Simulation summary

With HSE06 on r2SCAN geometries, we obtain for substitutional In on the Si site at the Lomer dislocation core in Si (Fd$\bar{3}$m, no. 227) (Burgers vector 1/2⟨110⟩, line along ⟨110⟩, glide plane (001), core structure: 5/7 ring, one defect per 15.4 Å of line) (remark: not checked against measurements; the crystal between the cell's cores is strongly sheared) an equilibrium charge state q at the dislocation core for E$_{F}$ = E$_{VBM}$ + E$_{g}$/2 of -1 e, a most stable charge state in the bulk with the Fermi level at mid-gap of -1 e and a (0/-1) transition level above the bulk valence band maximum for the defect in bulk material of 0.13 eV.